Task: estimate the r²SCAN+rVV10 result for interstitial As in Ga2SiTe (I-42d) (remark: with the framework broken).
Answer: single-atom arsenic binding energy in the host -2.57 eV